Computed values

Task: estimate the DFT (r2SCAN) result for rhombohedral RuZrVN$_2$ in No. 160.
Answer: near-Fermi-level density of states (DOS, window half-width ≈ 0.2 eV) 0.499 states/eV per atom, spin polarization around the Fermi energy 27.94 % and largest local magnetic moment (spin contribution) 1.833 Bohr magnetons

Task: estimate the DFT (PBEsol) result for L1₂-ordered Pt$_3$Ag (uniaxial strain ε = +2.25% along [111]).
Answer: near-Fermi-level density of states (DOS, window half-width ≈ 0.2 eV) 0.924 states/eV per atom, mean Fermi velocity ⟨v$_F$⟩ 4.148 10⁵ m/s, E$_{strained}$ − E$_{unstrained}$ 5.651 meV per atom and stress along the uniaxial loading direction (positive for tension) 5.291 GPa